DFT results

hcp Ru (21$\bar{3}$1) twin boundary, Cl segregant, substitutional for Ru in the GB plane, 0.93 nm² per solute by r2SCAN meta-GGA (remark: this method missed its lab check) → segregation energy from a substitutional site in bulk Ru (negative if bound) -1.74 eV
Al impurity at the Ru(0001)/Ti(0001) CSL interface, solute coverage 1 atom per 1.01 nm², 16:13 coincidence cell, 13.9° rotation, Ti strained 2.2% and 2.2% by r2SCAN meta-GGA (remark: not checked against measurements; an idealized interface, with no sites tried inside the Ti) → segregation energy from a substitutional site in bulk Ru (negative if bound) (most stable site) -0.35 eV